First-principles data

Rh3Pd3In2Si [P-62m] was studied in r²SCAN, where its cell volume per atom equals 15 Å³/atom.
KNi2F6 [Fm-3m] was studied in r2SCAN+U, where its cell volume per atom equals 13 Å³/atom.